Within HSE12s, cubic Ag$_{3}$AsO$_{4}$ [P-43n] is found to have a mean density of states in a window of roughly ±0.4 eV centred on E$_{F}$ of 0.001 states/eV per atom.
Tungsten incorporated on the niobium sublattice (site 3 of 3) in monoclinic Ti$_{2}$Nb$_{4}$N$_{3}$ [Cm] (site fraction 1/12) was studied in r²SCAN+SOC, where its mean density of states in a window of roughly ±0.4 eV centred on E$_{F}$ equals 0.371 states/eV per atom.
Mn substituting for Ti (6-fold site) in Ti3Fe4P4 [Immm] (1 in 9) was studied in GAM (remark: doubtful: the cells may be in different spin or electronic states, so their differences needn't come from the stated change), where its mean density of states in a window of roughly ±0.4 eV centred on E$_{F}$ equals 0.784 states/eV per atom, its spin polarization P close to the Fermi level equals -17.62 % and its net magnetic moment of the simulation cell (spin only) equals 10.11 μ_B.
Within HSE06, tungsten incorporated on the niobium sublattice in rhombohedral Nb$_{3}$Mo$_{4}$ [R-3] (site fraction 1/12) is found to have a mean density of states in a window of roughly ±0.4 eV centred on E$_{F}$ of 0.465 states/eV per atom.
Within r2SCAN, a neutral vacant niobium site (site 2 of 2) in monoclinic HfNb$_{2}$TiO$_{8}$ [Pm] (periodic cell with 24 atoms) is found to have a mean density of states in a window of roughly ±0.4 eV centred on E$_{F}$ of 0.589 states/eV per atom.
Within PBEsol, Ru substituting for Fe (site 1 of 2) in Sr2LaFe3O9 [P-3m1] (1 in 9) is found to have a mean density of states in a window of roughly ±0.4 eV centred on E$_{F}$ of 0.351 states/eV per atom, a spin polarization P close to the Fermi level of -36.97 %, a net magnetic moment of the simulation cell (spin only) of 28.46 μ_B and a largest local spin magnetic moment μ$_{spin}$ of 2.674 μ_B.
cubic NbFe$_{2}$In [Fm-3m] was studied in OFR2, where its mean density of states in a window of roughly ±0.4 eV centred on E$_{F}$ equals 0.493 states/eV per atom.
Gold incorporated on the copper sublattice in tetragonal Pt$_{2}$CuAl [P4/mmm] (site fraction 1/8) was studied in r²SCAN+rVV10, where its mean density of states in a window of roughly ±0.4 eV centred on E$_{F}$ equals 0.202 states/eV per atom.